Computed values

HSE06 on r2SCAN geometries run on InAs (F-43m) with a substitutional germanium concentration of 1.1×10²¹ cm⁻³ (6.25% of the arsenic sublattice), periodic array of neutral dopants, at the undoped r2SCAN+rVV10 lattice, no spin-orbit coupling (remark: not checked against measurements) finished: shift of the valence band maximum on doping, referenced to the host atomic cores = 0.200 eV, retained spectral weight at the valence band maximum (VBM) = 93 %, Ge share of the VB edge = 9.8 %, host-core-aligned shift of the conduction band minimum (CBM) with doping = 0.138 eV, Bloch spectral weight of the CB edge = 98 %, Ge contribution to the conduction band minimum = 3.3 %
TASK on r2SCAN geometries run on InAs (F-43m) with a substitutional thallium concentration of 1.1×10²¹ cm⁻³ (6.25% of the indium sublattice), periodic array of neutral dopants, at the undoped r2SCAN+rVV10 lattice, no spin-orbit coupling (remark: not checked against measurements) finished: shift of the valence band maximum on doping, referenced to the host atomic cores = 0.031 eV, retained spectral weight at the valence band maximum (VBM) = 99 %, Tl share of the VB edge = 1.9 %, host-core-aligned shift of the conduction band minimum (CBM) with doping = -0.107 eV, Bloch spectral weight of the CB edge = 98 %, Tl contribution to the conduction band minimum = 6.3 %
TASK on r2SCAN geometries run on Te-doped Si3Ge (P-4m2, 1.5×10²¹ cm⁻³, 12.5% of Ge sites substituted), ordered alloy, periodic array of neutral dopants, at the undoped r2SCAN lattice, no spin-orbit coupling (remark: not checked against measurements) finished: shift of the valence band maximum on doping, referenced to the host atomic cores = -0.188 eV, retained spectral weight at the valence band maximum (VBM) = 96 %, Te share of the VB edge = 5.2 %, host-core-aligned shift of the conduction band minimum (CBM) with doping = -0.648 eV, Bloch spectral weight of the CB edge = 79 %, Te contribution to the conduction band minimum = 11 %
HSE06 on r2SCAN geometries run on InGaZnO4 (R3m) with Lu on 25% of the Ga sites (3.1×10²¹ cm⁻³), crystal with Ga and Zn in separate layers, periodic array of neutral dopants, at the undoped r2SCAN lattice, no spin-orbit coupling (remark: not checked against measurements) finished: shift of the valence band maximum on doping, referenced to the host atomic cores = 0.007 eV, retained spectral weight at the valence band maximum (VBM) = 96 %, Lu share of the VB edge = 0.7 %, host-core-aligned shift of the conduction band minimum (CBM) with doping = 0.173 eV, Bloch spectral weight of the CB edge = 94 %, Lu contribution to the conduction band minimum = 2.8 %